Calculated properties

formula; space group; case; method; remark; result
Zr6GeSb2; P31m; -; DFT-PBEsol; -; average DOS within approximately ±0.4 eV of the Fermi level 0.625 states/eV per atom
FeNi2; P-3m1, No. 164; V_Fe (q = 0), simulation box of 27 atoms; r2SCAN+rVV10; -; "average DOS within approximately ±0.4 eV of the Fermi level 0.889 states/eV per atom; spin polarization ratio near the Fermi energy -67.56 %; total magnetization of the cell 35.95 μ_B; maximum spin magnetic moment on a single atom 2.986 μ_B"
CV3Zr3; Fd-3m, No. 227; Sn_V (site 2 of 2), 1 in every 12 substituted; GAM; -; average DOS within approximately ±0.4 eV of the Fermi level 1.356 states/eV per atom
Al2CaNi3; P6/mmm, No. 191; Sr_Ca, 1 in every 6 substituted; vdW-DF3-opt2; -; average DOS within approximately ±0.4 eV of the Fermi level 0.448 states/eV per atom
CaInPd; P31m, No. 157; Li_Pd (next to 3 Ca and 6 In), 1 in every 9 substituted; OFR2; -; average DOS within approximately ±0.4 eV of the Fermi level 0.491 states/eV per atom
YNbN2; P63/mmc; -; HSEsol; doubtful: the average over energy may be far from the value at the Fermi level itself, and can even change the other way; average DOS within approximately ±0.4 eV of the Fermi level 0.009 states/eV per atom
Cs2F6Hg; Fm-3m, No. 225; Cs_i (q = 0), simulation box of 36 atoms; DFT (LDA); -; average DOS within approximately ±0.4 eV of the Fermi level 0.553 states/eV per atom
MgCu2O3; Pmmn; -; BEEF-vdW; -; average DOS within approximately ±0.4 eV of the Fermi level 0.361 states/eV per atom
Pd2PtTl; P4/mmm, No. 123; -; DFT-PBEsol; -; average DOS within approximately ±0.4 eV of the Fermi level 0.817 states/eV per atom
Bi2CuTi4; C2/c, No. 15; Ti_Bi (q = 0), simulation box of 28 atoms; DFT-HSE06; -; average DOS within approximately ±0.4 eV of the Fermi level 0.789 states/eV per atom
Ca2GaGe4Ni3; P-4m2, No. 115; V_Ni (q = 0) (5-fold site), simulation box of 30 atoms; DFT-PBEsol; -; average DOS within approximately ±0.4 eV of the Fermi level 0.451 states/eV per atom
ordered BaLaSb0.25As0.75; Amm2, No. 38; -; r2SCAN+SOC; -; "average DOS within approximately ±0.4 eV of the Fermi level 0.893 states/eV per atom; energy relative to the composition-weighted average of BaLaSb and BaLaAs in their I4/mmm forms 7.363 meV/atom"
CuHf5Sb3; P63/mcm, No. 193; Bi_Sb, 1 in every 12 substituted; BEEF-vdW; -; average DOS within approximately ±0.4 eV of the Fermi level 0.572 states/eV per atom
Al7AuSr2; P4mm, No. 99; Ga_Al (site 1 of 5), 1 in every 28 substituted; DFT-PBEsol; -; average DOS within approximately ±0.4 eV of the Fermi level 0.298 states/eV per atom
Mg2Pt3Ga2; R-3m; -; HISS; -; average DOS within approximately ±0.4 eV of the Fermi level 0.185 states/eV per atom
C4HfTa4V; P2/m, No. 10; -; DFT-PBEsol; -; average DOS within approximately ±0.4 eV of the Fermi level 0.321 states/eV per atom